crystal & space group & functional & D(E) averaged from about 0.4 eV below to about 0.4 eV above E$_{F}$ [states/eV per atom] & isotropic shear modulus μ (Hill approximation) [GPa] & Hill-averaged Young's modulus [GPa] & ω$_{max}$(Γ) of the simulation cell [cm-1] & Voigt-Reuss-Hill Poisson ratio ν$_{VRH}$ & longitudinal wave speed c$_{L}$ in a polycrystal [km s⁻¹] \\
\hline
Y$_{2}$Cr$_{2}$In & Cmmm & PBEsol & 1.042 & 29.92 & 79.71 & 305.9 & 0.332 & 4.341 \\